Computed values

| formula | symmetry | method | formation enthalpy [eV atom⁻¹] |
|---|---|---|---|
| CGe₃Nb₅ | #193 | r²SCAN | -0.6 |
| Ba₂CMn₂P₂ | #12 | r²SCAN | -0.8 |
| Ga₂LaZn₂ | #129 | r²SCAN | -0.6 |
| SiCH₅Cl | #36 | r2SCAN+D4 | -0.4 |
| AlB₆Be₂ | #71 | r2SCAN+rVV10 | 0.3 |
| HfPTa | #62 | r²SCAN | -1.1 |
| NaS₄ScSn | #91 | r²SCAN | -1.3 |
| HfZrFe2H6 | Amm2 | r²SCAN | -0.3 |